Compound  Symmetry  Method  Remark  ΔH_mix relative to PdAu6 (P4/mmm) and PdCu6 (P4/mmm) [meV per atom]
PdCu4Au2  P-4m2  DFT (r2SCAN)  doubtful  -53.66